{"compound": "HfCl4 adsorbed on bare Co(0001)", "system": "coverage 1.19 per nm², intact", "method": "rev-vdW-DF2", "shortest Hf-Co bond length between adsorbate and surface [Å]": 2.29}